Calculated properties

the gas-phase dissociative electron attachment e⁻ + MoCp2Cl → MoCp2⁻ + Cl by B2GP-PLYP-D3(BJ)//ωB97X-D3(BJ) (remark: not checked against measurements) → thermodynamic energy threshold E_thr at 0 K 2.87 eV
amorphous SiO2 surface with an OH density of 4.1 nm⁻², reaction O-H* + MoO2Cl2 → O-MoO2Cl* + HCl at a full inhibitor layer of (dimethylamino)trimethylsilane (bound by SiMe3(NMe2) + H* → SiC3H9* + C2H7N; 2.8 per nm²), less one molecule per cell,, in-plane cell area 1.45 nm² by HSE06-D3(BJ)//r2SCAN+rVV10 (remark: not checked against measurements; one patch of a glass that a learned potential made; the slab has a lower form) → E_TS relative to the separated reactants 0.24 eV, activation barrier from the adsorbed state 0.81 eV, reaction energy to the adsorbed products, relative to the separated reactants -0.25 eV, reaction energy between isolated reactants and isolated products 0.07 eV
transition state of the gas-phase ligand exchange Ir(acac)(CO)2 + BCl3 → IrCl(CO)2 + BCl2OC(CH3)(CHC(CH3)(O)), singlet path, step 1 of 2; acac: acetylacetonate by ωB97X-D3(BJ) → B–O separation for the bond created by the reaction 1.50 angstrom, MBO of the B–O bond that forms in the reaction 0.77
zincblende SiGe in F-43m, O_i–H_i center, ordered alloy, lowest-energy configuration for each charge state by DFT-r2SCAN (remark: not checked against measurements) → lowest principal value of the defect elastic dipole, q = +1, Fermi energy at the valence-band maximum (expansion positive) 3.9 eV, middle eigenvalue of the elastic dipole tensor, charge state +1, E_F at the valence band maximum (positive for lattice expansion) 4.9 eV, P_max(q = +1, E_F = E_VBM), largest eigenvalue of the elastic dipole tensor (positive = expansion) 17.7 eV
Si40C44H60 model of a-SiC:H at 42 at% H, reaction Si-Si + H2 → Si-H + H-Si of one molecule with one Si-Si bond, at one 2.28 Å bond picked as typical, with the attacked Si bonded to 2 C and 2 Si, and the leaving Si to 3 C and 1 Si at angles of 103°, 112° and 117° to the bond, with the molecule beside it, before it reacts by r2SCAN+rVV10 (remark: the glass is a bond-switching model) → net Bader charge of the silicon atom under attack 1.58 e, Bader charge of the leaving silicon 1.86 e, Bader charge of the molecule's attacking hydrogen -0.02 e, Bader effective charge of the H atom that undergoes transfer 0.00 e
Ge-Si oxidation reaction of GeH(SiH3)(OH)-SiH3 (a molecular model of SiGe) with aqueous peroxyacetic acid, 3 extra explicit H2O, [etchant] = 1 M, multistep oxidation pathway by ωB97M-V/SMD//B3LYP-D4 (remark: this method missed its lab check) → reactant-complex free energy at 25 °C, referenced to the free reactants 17.4 kJ/mol, ΔG_TS1 relative to the sum of the isolated reactants (Si–O bond making, T = 25 °C) 76.2 kJ/mol, ΔG (separated reactants → intermediate, bond uncleaved, T = 25 °C) 57.5 kJ/mol, Gibbs energy of the second transition state relative to the separated reactants (Ge-O forms, Ge-Si breaks, O-O breaks and 2 H transfers, 25 °C) 74.1 kJ/mol, Gibbs free energy of the product complex relative to the separated reactants at 25 °C -432.6 kJ/mol
Si(OH)2F-OSiH3 cluster model of SiO2 at the second transition state of HF-mediated Si–O bond hydrolysis in water, 3 further explicit waters, etchant at 1 mol/L, associative path; at this point: H transfer by ωB97M-V/SMD//B3LYP-D4 → Wiberg bond order between the central Si and the leaving O 0.43, central Si atomic charge (IAO) 1.92 e, IAO charge on the leaving O -0.89 e
free pair of neutral scandium and bismuth atoms, different orbitals for different spins, lowest state found by scalar-relativistic r2SCAN → net unpaired electron count at an internuclear distance of 0.3 Å 0.00, net unpaired electron count at an internuclear distance of 0.35 Å 0.00, net unpaired electron count at an internuclear distance of 0.4 Å 0.00, net unpaired electron count at an internuclear distance of 0.45 Å 0.00, net unpaired electron count at an internuclear distance of 0.5 Å 0.00, net unpaired electron count at an internuclear distance of 0.6 Å 2
low-density amorphous InGaZnO4 (5.53 g/cm³), H atom (of a hydroxyl; nearest O at 0.988 and 1.81 Å; its O has In at 2.06 Å (which has 5 O), In at 2.10 Å (6 O)) at interstitial H (charge +1; as a hydroxyl; nearest metals In at 2.6 Å, In at 2.6 Å, Ga at 2.8 Å, Zn at 3.1 Å and In at 3.1 Å) by HSE06 on r2SCAN geometries (remark: such values missed their lab check, which had only other elements; a learned potential made the glass; includes a lasting rearrangement of the glass) → ²H quadrupole coupling C_Q (eQV_zz/h) 0.224 MHz, electric field gradient asymmetry parameter 0.07
hydroxylated monoclinic ZrO2(-111), with 4.5 bridging OH per nm², reaction BuPO3H2* → BuPO3H2 at a full inhibitor layer of butylphosphonic acid (bound by BuPO3H2 + OH* → PC4H10O3* + H2O; 4.5 per nm²), 1.33 nm² cell by ωB97M-V//r2SCAN+rVV10 (remark: r2SCAN+rVV10 missed its lab check on layers' densities and losses) → reaction energy with products at infinite separation 2.40 eV
bare Ru(0001), C atom (in C9H9O3Ru; bonded to 2 H and C, and to Ru of the surface) of the adsorbed product of the step Ru(dmbd)(CO)3 → C9H9O3Ru* + H* (Ru(dmbd)(CO)3 dissociates at a C-H bond of one of the diene's methyls; dmbd = 2,3-dimethylbutadiene), coverage 0.99 per nm² by r2SCAN on r2SCAN+rVV10 geometries (remark: the product may have lower forms) → Bader charge on C in the ground state -0.13 e, C Bader charge (core-hole state, incl. hole charge) -1.14 e, Bader electrons gained by the adsorbate upon core-hole creation (overestimates the charge transfer) 0.73
H_i defect in amorphous In-Ga-Zn oxide, cation ratio In:Ga:Zn = 2:3:1, hydroxyl on Ga and In (O–metal distances 1.87 and 2.16 Å in that order), charge -1, closest O to H outside the hydroxyl at 2.04 Å by DFT-r2SCAN (remark: a learned potential made the glass; this method's wavenumbers just missed their lab check) → harmonic O–H bond-stretching wavenumber 3482 cm⁻¹, O–H bond distance 0.979 angstrom, net charge on H by Bader partitioning 0.63 e
rhombohedral TiBaO3 in R3m, point defect C_O by DD-RSH-CAM → transition level ε(+/0) measured from the VBM 3.46 eV, transition level ε(+/0) measured down from the CBM 1.85 eV, transition level ε(0/2-) measured from the VBM 3.51 eV, transition level ε(0/2-) measured down from the CBM 1.79 eV
Si in Fd-3m, interstitial O at the perfect screw dislocation, Burgers vector 1/2⟨110⟩, line along ⟨110⟩, core structure: glide set, reconstructed with a double period, one defect per 15.4 Å of line by HSE06 on r2SCAN geometries (remark: not checked against measurements) → thermodynamically stable defect charge state at the core, midgap Fermi level 0.00 e, ground-state charge of the defect in bulk material away from the dislocation, E_F at the middle of the band gap 0.00 e
gas-phase dissociative electron attachment e⁻ + Si(OMe)3(OPh) → Si(OMe)3⁻ + OPh by B2GP-PLYP-D3(BJ)//ωB97X-D3(BJ) (remark: not checked against measurements; spin-contaminated) → thermodynamic energy threshold E_thr at 0 K 3.45 eV
HfO2 in P42/nmc, In on Hf's site by G₀W₀@r2SCAN + r2SCAN relaxation energies (remark: the host's gap may be too narrow; the carriers probably lie mostly on the host's atoms; not converged with the cell's size; not checked against measurements) → transition level ε(-/3-) measured from the VBM 5.52 eV
free pair of neutral zinc and arsenic atoms, classical trajectories on the repulsive branch of the lowest potential curve found, at the stated c.m. energy by scalar-relativistic ωB97M-V (remark: not checked against measurements) → cross section for momentum transfer at an energy of 100 eV 3.67 Å², cross section for momentum transfer at an energy of 300 eV 2.34 Å², cross section for momentum transfer at an energy of 1000 eV 1.30 Å², cross section for momentum transfer at an energy of 3000 eV 0.662 Å²
α-As2Se3, point defect O_Se, Wyckoff position 4e, coordinated by 2 As at 2.41 Å on average by r2SCAN+rVV10 → Q_Bader(O), q = 0 -1.16 e, Q_Bader(O), q = -2 -1.16 e
an isolated pair of neutral C and In atoms, lowest electronic state found, classical scattering by the repulsive part of the potential, by centre-of-mass energy by scalar-relativistic LDA (remark: not checked against measurements) → cross section for momentum transfer at an energy of 100 eV 2.64 Å², cross section for momentum transfer at an energy of 300 eV 1.52 Å², cross section for momentum transfer at an energy of 1000 eV 0.744 Å², cross section for momentum transfer at an energy of 3000 eV 0.324 Å²
C40 TaSi2 in P6422 by r2SCAN+rVV10//rev-vdW-DF2 → formation enthalpy -0.48 eV atom⁻¹ [measured: formation enthalpy -28 kcal/mol (C40)]
a-HfO2 on a-Al2O3, O atom (bonded to 1 Al at 1.74 Å and 2 Hf at 1.99 to 2.76 Å; 3.2 Å from the defect's centre; 1.3 Å into the amorphous Al2O3 from the interface) at an O vacancy (charge -2; 0.5 Å into the amorphous Al2O3 from the interface) in a stack by r2SCAN ΔSCF on HSE06 geometries (remark: atoms' shifts narrowly missed their lab check; one small model of the interface) → O 1s chemical shift relative to the same atom in the absence of the defect -0.65 eV
the gas-phase ion-pair formation e⁻ + TiCl3(OEt) → TiCl2(OEt)⁺ + Cl⁻ + e⁻ by ωB97M-V//ωB97X-D3(BJ) (remark: not checked against measurements) → thermodynamic energy threshold E_thr at 0 K 8.44 eV
uncovered (110) face of tungsten, surface W atom (bonded to H and 10 W; level with the adsorbate-free surface's top heavy atom; one of 2 alike) beside reacted SiHMe3 (split into C3H9Si (on W) and H (on W)), adsorbate coverage of 0.88 per nm² by RPBE ΔSCF on r2SCAN+rVV10 geometries (remark: its lab check passed, but had no case like this; other products may be lower) → Fermi-referenced W 4f7/2 XPS binding energy calibrated to a single measured peak 31.20 eV, ΔE_B(W 4f7/2) relative to the substrate line -0.20 eV
reaction IrO(Cp)* → Ir(Cp)* + O* on Ir(211) by r2SCAN+rVV10//rev-vdW-DF2 (remark: this method puts whole depositions too far uphill) → reaction energy relative to isolated adsorbed species, without coadsorbate interactions -0.88 eV
H2O adsorbed on bare bixbyite Y2O3(111), coverage 0.52 per nm², intact by r2SCAN+rVV10 (remark: at best metastable, as a reacted form is lower in r2SCAN+rVV10) → d_min(O_ads-Y_surf) 2.46 angstrom, d_min(H_ads-Y_surf) 2.40 angstrom, shortest hydrogen-to-acceptor distance, O-H···O, with the H from the adsorbate 1.59 angstrom, largest adsorption-induced change in O-H bond length 0.065 angstrom
beta-Si3N4, point defect Pd_Si, N↑ − N↓ equivalent to 1 μB at q = -3 and 0 μB at q = -4 by HISS (remark: an unsure charge correction; this method missed its lab check) → transition level ε(3-/4-) measured from the VBM 5.36 eV, transition level ε(3-/4-) measured down from the CBM 1.27 eV
nitrogen on the oxygen site with added fluorine near the interface of a-Al2O3 on a-InGaZnO4, in the amorphous InGaZnO4, 6.5 Å away from interface 1 by HISS (remark: one site in one model; a metastable level in HSE06; the glass itself may hold the carrier; includes a wider rearrangement of the stack; the same calculation in HSE06 missed its lab check) → +1/0 trap level above the valence band edge of amorphous InGaZnO4 2.61 eV, 0/-1 trap level above the valence band edge of amorphous InGaZnO4 3.51 eV
an N vacancy near the interface of Si3N4 on Si(001), 0.1 Å into the Si from interface 1, at a site bonded to 3 Si by DFT-r2SCAN (remark: one site in one model; the same calculation in HSE06 missed its lab check) → +1/0 CTL with respect to the VBM of Si 0.10 eV, 0/-1 CTL with respect to the VBM of Si 0.55 eV
amorphous In-Zn oxide (In:Zn = 1:5), O atom (bonded to 2 In and 2 Zn; 3.95 Å from the defect) at interstitial H (charge -1; as a hydroxyl; nearest metals In at 2.3 Å, Zn at 2.4 Å, Zn at 2.5 Å, Zn at 2.5 Å and Zn at 2.6 Å) by LAK on r2SCAN geometries (remark: such values missed their lab check; a learned potential made the glass; metals trap two of the electrons, and in HSE06 such forms are almost never as stable as charge +1) → ¹⁷O QCC (C_Q) -2.24 MHz
CrCl3 + Cl⁺ + 2e⁻ channel in the electron ionization of gas-phase CrCl4 by r2SCAN-D4//ωB97X-D3(BJ) (remark: not checked against measurements) → thermodynamic energy threshold E_thr at 0 K 16.00 eV
aqueous Al-N bond-breaking reaction between HCl and the [Al(OH)3-NH2]⁻ cluster model of AlN in caustic solution, 1 M pre-complexed etchant, +3 explicit H2O, new metal-ligand bond forms first by ωB97M-V/C-PCM//B3LYP-D4 (remark: this method missed its lab check; the change with temperature is unreliable; the metal has fewer neighbors than in many solids, so may react far more easily than its film; the metal may hold too few waters; ωB97M-V's barriers on metals are below measured ones) → common logarithm of the transition-state theory (TST) rate per bond per second with 1 molar pre-associated etchant at 80 °C 7.5
the reaction Al(C2H5)3* + Ti(CH3)Cl3* → Al(C2H5)3Cl* + Ti(CH3)Cl2* on Al-terminated γ-TiAl(110) by RPBE//rev-vdW-DF2 (remark: the saddle is only one stage's, and another may be higher; DFT didn't follow the whole path) → activation energy relative to the separately adsorbed reactants 0.45 eV